Calculations on Ba1 Pt1 Zn2 (R3m) with r²SCAN yield an imaginary part of the interband dielectric function at 0.5 eV of 57, an imaginary part of the interband dielectric function at 0.75 eV of 41, an imaginary part of the interband dielectric function at 1 eV of 24, an imaginary part of the interband dielectric function at 1.25 eV of 20, an imaginary part of the interband dielectric function at 1.5 eV of 16 and an imaginary part of the interband dielectric function at 2 eV of 11.
With r2SCAN+U shifted to the HSE06 gap, we obtain for CaMn2(P2O7)2 (P1) a long-wavelength limit of the optical refractive index n_∞ of 1.63, an electronic contribution to the dielectric constant of 2.67, a 589 nm refractive index of 1.66, a Δn (long-wavelength limit) of 0.122, a birefringence at 589 nm of 0.146 and an Abbe value of 27.